First-principles data

MnCu3Au4 (Pmma) was studied in r2SCAN, where its formation energy equals -0.12 eV/atom.
Within r2SCAN, Nb6MoMn (I4/mmm) is found to have a formation energy of 0.00 eV/atom.
Within r²SCAN+rVV10, Ba2Ag2US5 (C2/m) is found to have a formation energy of -1.63 eV/atom.
diniobium carbide (Pbcn) was studied in r2SCAN, where its formation energy equals -0.57 eV/atom. In the lab, Nb2C (phase not stated) shows a formation enthalpy of -185.8 kJ/mol (298 K).